DFT results

compound	space group	system	method	remark	calculated E_gap [eV]
ytterbium bromide YbBr2	Pnnm	(010) face, 13.5 Å slab	HSE	4f levels left out	5.6
ZrRuIrAl	F-43m	(110) surface, 6.6 Å film	revTPSS	-	0.0
Sr-Ir-Zn-Sn compound SrIrZnSn	R3m	-	mBEEF	-	0.0
Hf-Au-Cu compound Hf2Au3Cu	P4mm	(110) face, 9.8 Å slab	HSE	-	0.0
ordered Zr0.5Ti0.5I2.5Br0.5	Cm	-	PBEsol+DMFT	-	0.0
ZnAlSbTe	R3m	(11-20) face, 8.7 Å slab	TM	-	1.3
SrCaB4C4	I422	-	evGW0@r2SCAN	-	1.1
La2Pd7PtAl6	Pm	-	GGA-PBEsol	-	0.0